compound  space group  method  mass per unit volume [g/cm³]  ⟨d_NN⟩ [Å]  a [Å]  c-axis lattice parameter [Å]  mean first-shell distance at the Hf site [Å]
trigonal Hf2Ta  P3m1  DFT-PBEsol  14.78  2.875  4.822  12.01  3.145